First-principles data

Crystal, Symmetry, Functional, Result
ordered Cd0.125Zn0.875P2, C2, r2SCAN+rVV10, formation enthalpy -0.29 eV atom⁻¹
LiPd2Al, I4/mmm, r2SCAN+rVV10, total magnetic moment per atom 0.00 μ_B/atom
(40-41)-oriented ordered Ta0.25Nb0.75N surface, P-6m2, r2SCAN meta-GGA, surface energy per unit area 3.03 J/m^2
Ag5Cd3MnAlGe2Te6Se6, P1, r2SCAN+rVV10, formation enthalpy -0.35 eV atom⁻¹
strontium carbide-II, -, r2SCAN meta-GGA, K_0 48 GPa
Sc3AgSb2Te2, R3m, r2SCAN meta-GGA, total magnetic moment per atom 0.00 μ_B/atom
KCa2Mo2O8(OH)·H2O, Cm, HSE06 hybrid DFT, total magnetic moment per atom 0.00 μ_B/atom
MgHf23C12N12, Pm, r2SCAN meta-GGA, calculated density 12.77 g/cm3; signed distance to the hull of all other phases (positive above) 24 meV/atom; cohesive energy per atom 7.70 eV atom⁻¹; density of states at the Fermi energy 0.20 per eV per atom